Calculated properties

crystal  case  functional  ionization energy [eV]
Ti₃ZrS₄Se₄  sheet  HSE03  5.46